Calculated properties

Formula; Case; Theory; Remark; Effective coordination number of scandium; Average bond length of Sc [Å]; Effective coordination number of hafnium; Average bond length of Hf [Å]; Effective coordination number of zirconium; Average bond length of Zr [Å]
polar orthorhombic Hf0.5Zr0.5O2 (space group 29) with cation-site Sc at 12.5% and compensating O vacancies on 3.12% of the O sublattice; (111) film at +2% biaxial strain, one quasi-random Hf14Zr14Sc4O62 cell; r2SCAN+rVV10; the polar phase is strongly distorted; 5.9; 2.138; 6.5; 2.131; 6.4; 2.146
P42/nmc tetragonal Hf0.5Zr0.5O2, Sc on 6.25% of cation sites, compensating O vacancies on 1.56% of O sites; clamped to the polar phase's (111) plane at 0% biaxial strain, in its own lowest orientation, one quasi-random Hf15Zr15Sc2O63 cell; r2SCAN+rVV10; -; 6.3; 2.149; 6.6; 2.134; 6.7; 2.158